DFT results

When SiO2 (phase not stated) is measured, the mean surface energy is 0.307 J/m² (silica). SevenNet-l3i5 (machine-learned potential) gives the (100) surface of stishovite (SiO2) [P42/mnm] (6.4 Å film) a surface formation energy of 1.05 J/m2. SevenNet-0 (machine-learned potential) gives TaRuO4 [Pmmm] a Θ_D (elastic) of 408.7 K. As measured, LaGaO3 (R-3c) has a = 5.579, c = 13.54 Å (high-temperature, LaAlO3 type, high-temperature phase, hexagonal axes). As measured, LaGaO3 (perovskite, Pnma) has a density of 7.208 g/cm³ (from unit-cell volume). GGA-PBE predicts that rhombohedral lanthanum gallate has a lattice constant a of 5.599 Å, a unit-cell parameter c of 13.46 Å, a theoretical density of 6.996 g cm⁻³, an average nearest-neighbour interatomic distance of 2.087 Å and a separation of the closest pair of atoms of 2.005 Å. LDA gives chlorine incorporated on the sulfur sublattice in 2H-tantalum disulfide (25% Cl substitution) (remark: doubtful) an electronic density of states near the Fermi level (within about 0.4 eV) of 0.355 states/eV per atom. GGA-PBE gives ordered In₀.₅Ga₀.₅Bi(112̄0) [R3̄m] (4.3 Å thick layer) (remark: doubtful) an electronic density of states near the Fermi level (within about 0.2 eV) of 0.430 states/eV per atom. r2SCAN+D3(BJ)-ATM predicts that LaYCu₂Sb₄ [P4mm] has an electronic density of states near the Fermi level (within about 0.4 eV) of 0.267 states/eV per atom. GGA-PBEsol gives the (010) surface plane of BaSeO₃ (barium selenite) [P2₁/m] (8.5 Å thick layer) a surface formation energy of 0.51 J/m2. r²SCAN predicts that the neutral oxygen vacancy (next to 2 Nb) in Ba₂FeNbO₆ (barium iron niobate) [P4/mmm] (30-site supercell, all Δμ = 0 relative to the elemental phases) (remark: not the ground state; doubtful: it includes the strain energy of another functional's geometry) has a formation enthalpy of 5.98 eV.